CaSi2O5 [P-1], La on Ca's site, site 2i at 0.11 0.53 0.21, in the growth that favours it most by r²SCAN with HSE06 band edges (remark: further charges may be stable) -> E<sub>form</sub> (E<sub>F</sub> at midgap) -0.07 eV